DFT results

monoclinic hafnium(IV) oxide (P21/c, no. 14), S-W pair (S_O–W_Hf), charge +1, spin 1/2, on the O site with 4 Hf at a mean 2.20 Å, about C1 symmetry, nucleus: Hf with 7 O at 2.03 to 2.25 Å, 3.27 Å from the atom with the most spin, mean of 2 alike by DD-PBE0 on HSE06 geometries → N↑ − N↓ in the atom's Voronoi cell 0.006 electrons